At the r2SCAN+rVV10 level, the rubidium silver bismuth arsenide Rb4Ag2BiAs (Amm2) shows an effective electron mass in the a direction of 0.23 m_0, an electron mass parallel to the c-axis of 0.28 m_0 and an electron effective mass along b of 0.30 m_0.